Sc6Ni2Au [Immm] was studied in r2SCAN, where its electrons per atom (filled shells, Sc 3d) equals 1.9, its band centre from the Fermi level (filled shells, Sc 3d) equals -1.40 eV, its electrons per atom (filled shells, Ni 3d) equals 8.9, its band centre from the Fermi level (filled shells, Ni 3d) equals -2.28 eV, its electrons per atom (filled shells, Au 5d) equals 9.5 and its band centre from the Fermi level (filled shells, Au 5d) equals -5.13 eV.
Within r2SCAN, TaPd5Au2 [I4/mmm] is found to have a mean Bader basin volume (Ta) of 12.7 Å³, a mean Bader basin volume (Pd) of 15.5 Å³ and a mean Bader basin volume (Au) of 17.8 Å³.
Within r2SCAN, monoclinic Ba2PtAu6Bi [C2/m] is found to have a field gradient Vzz (Ba) of 3.67 ×10²¹ V/m², a field gradient's asymmetry (Ba) of 0.63, a quadrupole coupling size (Ba) of 20.9 MHz, a highest NQR line (Ba) of 11.1 MHz, a field gradient Vzz (Bi) of 58.1 ×10²¹ V/m² and a field gradient's asymmetry (Bi) of 0.79.
Within r2SCAN+rVV10, triclinic C14H11LiO4 [P-1] is found to have an electrons per atom (filled shells, H 1s) of 0.7, a band centre from the valence band top (filled shells, H 1s) of -5.28 eV, an electrons per atom (filled shells, C 2p) of 2.7, a band centre from the valence band top (filled shells, C 2p) of -4.14 eV, an electrons per atom (filled shells, O 2p) of 4.8 and a band centre from the valence band top (filled shells, O 2p) of -3.21 eV.
Within r2SCAN, the 193Ir Mössbauer spectrum of Zr3NiIr2Al3 [P-62m] is found to have an isomer shift against Ir metal (Ir) of 1.92 mm/s.
monoclinic C7H6AgN5 [P21/c] was studied in r2SCAN+rVV10 shifted to the HSE06 gap, where its refractive index at long wavelengths equals 1.94, its electronic permittivity equals 3.75, its refractive index at 589 nm equals 2.02, its birefringence at long wavelengths equals 0.518, its birefringence at 589 nm equals 0.619 and its Abbe number equals 15.
Within r2SCAN, rhombohedral CrHf3Se6 [R-3] is found to have a bulk modulus of 48 GPa.
Within r2SCAN+rVV10, cubic Ca4P2Te [Fd-3m] is found to have a distance to the next valence band of 0.00 eV.